DFT results

1. Σ7 coincidence-site-lattice twist boundary on the (0001) plane of ruthenium: PET-MAD (a learned potential) grain boundary energy 1.09 J/m2, excess volume per unit area 0.130 Å